{"compound": "Sc-Zr-Pd-Pt compound Sc₂ZrPdPt₂", "space_group": "C2/c, no. 15", "system": "+2% (001) biaxial strain", "method": "LDA", "density of states N(E) averaged over approximately E_F ± 0.4 eV [states/eV per atom]": 0.548}
{"compound": "Nb-V compound NbV₂", "space_group": "Fd-3m, no. 227", "method": "HISS", "density of states N(E) averaged over approximately E_F ± 0.4 eV [states/eV per atom]": 1.001}